We ran r²SCAN+rVV10 on PdAu2Bi4 [R-3m] and found that its atomic volume is 26 Å³/atom.